Computed values

pristine GaAs (110) facet, surface Ga atom (bonded to 3 As, and to C of the adsorbate; 0.2 Å below the adsorbate-free surface's top heavy atom) beside intact adsorbed AlEt3, adsorbed at a surface density of 0.74 × 10¹⁴ per cm² / r²SCAN ΔSCF on r²SCAN+rVV10 geometries (remark: its lab check passed, but had no case like this; partly dissociated, with a bond stretched by over 18%; its calibration, in a metal, may not carry over) / E_B(Ga 2p3/2) (adsorbate-free surface E_vac = 0, calibrated to one experimental line): 1121.40 eV
ferroelectric orthorhombic HfO2, Al-H pair (Al_{Hf}–H_{i}), charge -1, spin 1/2, about C1 symmetry, nucleus: Al with 6 O at 1.87 to 2.04 Å, part of the defect, 3.9 Å from the atom with the most spin / r²SCAN on HSE06 geometries (remark: this charge is never the stable one; the electron may be partly the host's own) / e²qQ/h of ²⁷Al: 2.87 MHz / spin density integrated over the atom's Voronoi cell: 0.000 electrons
bare Ru(0001), band of the skeletal bend at C bonded to O and Ru (mixed with the skeletal bend at Ru bonded to C and 9 Ru; 2 modes per cell) at the reacting site before the step W(CO)5* → W(CO)4* + CO* (earlier: W(CO)6 dissociates at its bond to CO), 1.0 nm² cell / r²SCAN+rVV10 (remark: not checked against measurements) / IR intensity per cell with the field normal to the surface: 0.3 km/mol
bilayer of GaSe-type GaInS2 (S-In-Ga-S from the bottom) on GaSe-type GaInS2 (S-Ga-In-S from the bottom) in AbbA BaaB stacking, atomic planes listed from the bottom, A/B/C for anions and a/b/c for cations / DFT-LDA (remark: not checked against measurements) / VBM relative to the vacuum level above: -5.995 eV / conduction band minimum relative to the top vacuum level: -4.426 eV
oxygen vacancy in amorphous indium–tungsten oxide (In:W atomic ratio 5:1), mean over 7 O sites surrounded by 4 In, E_F at the conduction-band minimum, referenced to ½O2 / HSE06 hybrid DFT (remark: a learned potential made the glass; not checked against measurements; single trapped electrons weren't searched, and may be lower in hybrids; at some sites another trap is over 1 eV lower) / formation energy in charge state 0: 3.41 eV
splitting of surface-bound SiH2I2 into adsorbed SiHI2 and one hydrogen adatom on the silicon-terminated (110) face of Mo3Si precovered with 7.4 bromine atoms per square nanometer, A = 1.35 nm² / optB88-vdW//rev-vdW-DF2 (remark: the same calculation in rev-vdW-DF2 missed its lab check on clean surfaces' barriers; the layer rearranges into a higher form than its reference, and a lower one may exist; only an estimate, as no saddle converged) / activation energy (E_a) relative to the adsorbed reactant state: 1.13 eV
Pd2Si (space group P-62m), Fe2P-type structure, in shear on (11-20) along [0001], other stresses relaxed / r2SCAN meta-GGA / true shear stress τ at γ = 14%: 11.5 GPa / true shear stress τ at γ = 15.1%: 11.8 GPa / true shear stress τ at γ = 15.8%: 11.8 GPa / true shear stress τ at γ = 16.2%: 11.5 GPa / true shear stress τ at γ = 16.6%: 10.7 GPa / true shear stress τ at γ = 17.5%: 10.0 GPa
HfZrO4 (space group Pc), Al on Hf's site next to W on Hf's site, polar orthorhombic phase, Hf and Zr in alternate (001) planes, charge -1, spin 1, about C1 symmetry, nucleus: O with 1 W at 1.98 Å and 2 Zr at 2.03 to 2.12 Å, 1.98 Å from the atom with the most spin / r²SCAN on HSE06 geometries / ¹⁷O quadrupole coupling constant: -2.40 MHz / spin density integrated over the atom's Voronoi cell: 0.071 electrons
clean AlSb(110), reaction GaCl3(g) → GaCl2* + Cl* (dissociative adsorption; GaCl2 goes to the Sb atom and Cl to the Al atom) at two bonded surface atoms (bare Al and bare Sb), 1.61 nm² cell / rev-vdW-DF2//r²SCAN+rVV10 (remark: r2SCAN+rVV10 missed its lab check on barriers; the saddle may be that of another motion) / E_a from the adsorbed state: 0.48 eV / transition state energy with respect to the isolated reactants: -1.86 eV
an O vacancy with added H near the interface of amorphous SiO2 on amorphous InGaZnO4 (model 2), 1.2 Å into the amorphous InGaZnO4 from interface 1 / r2SCAN meta-GGA (remark: one site in one model; the defect moves or rebonds away from this site; a lower state of another sort isn't counted; an unsure charge correction; a lower structure may be missing; the passivant doesn't stay bonded at the defect; its depth differs with its charge; not checked against measurements) / E_reaction (passivation, H2 reservoir) at E_F = E_midgap of amorphous InGaZnO4, negative for exothermic: -1.24 eV
Hf0.5Zr0.5O2:Si (polar orthorhombic, Pca2_1) with Si on 6.25% of cation sites and 1.56% of O sites vacant, the vacancies uncompensated, zero stress, single Hf15Zr15Si2O63 SQS cell, homogeneous polarization switching with polar and spacer layers interchanged / r²SCAN+rVV10 / volume per cation site (TS): 33.31 Å^3 / calculated band gap (at the transition state): 1.57 eV
pristine Mo(110) slab, band of the antisymmetric C-H stretch of CH3 bonded to C (the highest in wavenumber of 3 such; one mode per cell) at the reacting site after the step ZnEt2 → ZnEt* + Et*, simulation cell of 1.1 nm² / GGA-PBEsol (remark: not checked against measurements; the product may have lower forms) / IR intensity per cell with the field normal to the surface: 0.1 km/mol